According to DD-PBE0, O interstitial in amorphous InGaZnO₄ (at a site where it rests at charge 0 as a peroxide ion, with O bonded to Ga at 1.98 Å, Zn at 2.23 Å, In at 2.25 Å, and O bonded to Ga at 1.97 Å, Zn at 2.43 Å, Fermi level at the conduction band minimum, against ½O2) (remark: a learned potential made the glass; not checked against measurements, and a related check on crystals missed; a single hole may be bound too weakly; one site in one model) has a formation energy in charge state -1 of -0.42 eV.

At the optB88-vdW//rev-vdW-DF2 level, SiCl2I adsorbed on Si-terminated Mo5Si3(110) (remark: the same calculation in rev-vdW-DF2 missed its lab check) shows an E_form using HCl, SiH₄, HI and H₂ gases as references of -3.62 eV.

According to HISS, interstitial Cl in amorphous In-Ga-Zn oxide (In:Ga:Zn = 4:1:1) (at a site where it rests at charge -1 as a chloride ion, with Cl bonded to Zn at 2.47 Å, In at 2.49 Å, In at 2.75 Å, In at 2.96 Å, Fermi level at the conduction band minimum, against ½Cl2) (remark: a learned potential made the glass; not checked against measurements; one site in one model) has a formation energy in charge state -1 of -0.60 eV.

At the HSE06 hybrid DFT level, an interstitial O2 molecule in amorphous In-Zn oxide (In:Zn = 1:2) (at a site beside a void where it rests at charge -1 as a superoxide ion, with O bonded to Zn at 2.08 Å, Zn at 2.15 Å, Zn at 2.49 Å, and O bonded to In at 2.22 Å, In at 2.47 Å, Fermi level at the conduction band minimum, against O2 gas) (remark: a learned potential made the glass; not checked against measurements, and a related check on crystals missed; without dispersion; one site in one model; includes a lasting rearrangement of the glass) shows a formation energy in charge state -1 of 0.88 eV.